DFT results

[r²SCAN] TaIrCo4 in F-43m, -0.75% biaxial strain in the (001) plane: net moment = 1.24 μB/atom
[GGA-PBEsol] Ag3TlZrS4 (silver thallium zirconium sulfide) in P-43m (remark: without LO-TO splitting): top optical phonon = 385 cm-1
[rev-vdW-DF2] V2Hf2S5Se3 in Pm: density = 5.769 g/cm³, mean distance to the nearest neighbour = 2.451 Å, lattice constant a = 6.038 Å, lattice constant b = 3.470 Å, lattice constant c = 11.76 Å, β of the conventional cell = 90.34 °
[r²SCAN] intermetallic Mo3Cr2 in P4/mmm, uniaxial strain ∥ [001]: +1.2%: calculated band gap = 0.00 eV
[PBE0] Ag2PbSiO4 in I-4: calculated smallest direct gap = 3.488 eV
[PET-OMAD-S (machine-learned potential)] scandium(III) telluride in Fmm2 (remark: doubtful: it includes the strain energy of another functional's geometry): energy of formation = -1.20 eV/atom
[r²SCAN] Y4SiO8 in C2/m, P = 3 GPa: mean electron mass = 0.58 m_e
[PET-OMat-S (machine-learned potential)] Na3Ag3Zn2NiO6 in P31m: bulk modulus = 59 GPa
[SevenNet-0 (machine-learned potential)] Lu2AsO2 in I4/mmm: volume = 16.7 Å³/atom
[HSE] Pb5CdSeTe5 in P3m1: calculated smallest direct gap = 1.243 eV, hole mass (harmonic mean over directions) = 0.233 m_e
[r²SCAN] Au5NiP (gold nickel phosphide) in P4/mmm: elastic constant C33 = 148.6 GPa, elastic constant C44 = 22.92 GPa, Poisson's ratio (Hill average) = 0.418, longitudinal speed of sound in a polycrystal = 3.299 km/s
[RPA@PBEsol] W3Pt in Pm-3n (remark: doubtful: it includes the strain energy of another functional's geometry): energy of formation = 0.02 eV/atom